Computed values

formula & space group & case & method & result \\
\hline
GeV4S8 & F-43m & - & r²SCAN & G 46 GPa; tensile modulus 111 GPa \\
rhombohedral NaLi2MnAl3O7 & R3m & - & r2SCAN+U & G 91 GPa; tensile modulus 225 GPa \\
Ba6Si & P21/m & - & r²SCAN & max. atomic moment 0.09 μ_B; saturation magnetisation μ_0M_s 0.00 T; magnitude of the spin polarization at the Fermi level 0.00 %; energy of the lowest non-ferromagnetic order relative to the ferromagnetic state -21 meV per magnetic atom \\
monoclinic Na4CaCd3Zr2O10 & C2/m & - & HSE06 & calculated minimum direct energy gap 3.85 eV; density ρ 5.29 g cm⁻³; energy relative to competing phases 35 meV atom⁻¹ \\
trigonal CdSb4S4 & P-3m1 & - & r2SCAN+D4 & magnetic moment 0.00 Bohr magnetons per atom \\
trigonal BiSc2AlTe5 & P3m1 & - & r2SCAN+rVV10 & enthalpy of formation -0.91 eV atom⁻¹ \\
orthorhombic Tl3In2O5(OH)5 & Pmn2_1 & (110) surface & r2SCAN+rVV10 & surface energy γ 0.97 J m-2 \\
orthorhombic YFe2CAs & Cmcm & - & r²SCAN & density ρ 6.68 g cm⁻³; energy relative to competing phases 231 meV atom⁻¹; E_coh 5.28 eV atom⁻¹; Fermi-level density of states 0.15 per eV per atom \\